DFT results

HSE06 (relaxed in HSE06) run on Cl on O's site in amorphous InGaZnO4, at an O site originally bonded to Zn at 1.97 Å, In at 2.06 Å, In at 2.20 Å, In at 2.21 Å (remark: a learned potential made the glass; not checked against measurements; one site in one model) finished: E_CBM - E(-1/+1) = -0.38 eV